DFT results

At the mTASK level, tetragonal TaNbSe (P4mm) (P4mm ordering, 27% unlike pairs) shows a calculated electronic band gap of 0.00 eV. According to SevenNet-0+D3(BJ) (machine-learned potential), rhombohedral Pb5Hf3Ti2O15 (R3m) has a V/N of 13.6 A^3/atom.